Computed values

rev-vdW-DF2 gives TaPtS4 in P2/m (on the lattice of TaPtSe4) a density of states within about 0.2 eV of the Fermi energy of 0.543 states/eV per atom.
HSE06 predicts that ScAuLiAl in F-43m has an E_form of -0.7 eV per atom.
r2SCAN gives Sr3BiO6 in R-3 (-1% uniaxial deformation along [0001]) an E_strain of 0.596 meV atom⁻¹ and a uniaxial normal stress (compression negative) of -0.905 GPa.
SevenNet-l3i5 (machine-learned potential) predicts that FeRu2Rh in I-4m2 (remark: not the ground state) has an E_form of 0.2 eV per atom.
r2SCAN+rVV10 predicts that niobium(V) oxide in Pmma has an electron effective mass m* of 0.55 m0. When Nb2O5 (α) is measured, the electron mass is 4 m_e (oxygen-deficient, n-type, Seebeck effect).
mBEEF predicts that NbOBrI2 in C2/m has a hole effective mass (harmonic mean over directions) of 1.158 m0.
optB88-vdW gives YNi4SnAl2 in R-3m a calculated bandgap energy of 0.0 eV.
PBEsol gives ordered Mg0.4Zn0.6S0.2Se0.8 in R3m (under biaxial strain of +3% in the (10-10) plane, other dimensions fixed) an electron effective mass m* of 0.13 m0.
PBEsol predicts that MgAlBr6 in Fm-3m has an E_form of -1.0 eV per atom.
OFR2 predicts that ordered LaAs0.5Sb0.5 in Fd-3m has a calculated bandgap energy of 0.0 eV.
PBEsol gives ordered KAu2As0.5P0.5 in C2 (I-4 site ordering) a V/N of 31 Å3/atom.
PBEsol gives Nb2TaAl in P4/mmm a c13 of 124.5 GPa, a c33 of 274.2 GPa, a c44 of 71.53 GPa, a VRH Poisson's ratio of 0.319, a speed of sound (longitudinal, polycrystalline) of 5.334 km/s and a transverse sound velocity vt of the polycrystalline aggregate of 2.752 km/s.
r2SCAN gives EuCo4P3 in P4/mmm (-2% biaxial strain parallel to (001)) a density of states within about 0.2 eV of the Fermi energy of 0.471 states/eV per atom, a spin polarisation of the electronic states near the Fermi level of 18.94 %, a largest local magnetic moment (spin contribution) of 6.792 Bohr magnetons, an E_strain of 11.50 meV atom⁻¹ and an average in-plane stress (tensile positive) of -6.704 GPa.
LDA predicts that CeCo3B2 in P6/mmm has a density of states within about 0.2 eV of the Fermi energy of 0.608 states/eV per atom.
SCAN predicts that D022 NbPd3 (-2.4% biaxial strain parallel to (001)) has a calculated bandgap energy of 0.0 eV.
PBEsol predicts that Ta2Si6C7Ge in R3m has a V/N of 12 Å3/atom.